Calculated properties

compound & case & method & remark & log₁₀ gas permeability in mol·m/(m²·s·Pa), that cell, dilute limit, 25 °C & log₁₀ gas permeability in mol·m/(m²·s·Pa), that cell, dilute limit, 200 °C & log₁₀ gas permeability in mol·m/(m²·s·Pa), that cell, dilute limit, 400 °C & log₁₀ gas permeability in mol·m/(m²·s·Pa), that cell, dilute limit, 900 °C \\
\hline
a-SiO2 with a low mass density & one N2 molecule, in the limiting constriction of one cell, whose centre lies 2.89 Å from the nearest atom of the undistorted network, shortest contact 2.94 Å for N···O & transition-state theory on r2SCAN+rVV10 & not checked against measurements; the glass is a bond-switching model; the top is approximate, as no saddle converged; uncertain by an order of magnitude or more; a real film may be far more permeable & -12.4 & -13.0 & -13.2 & -13.3 \\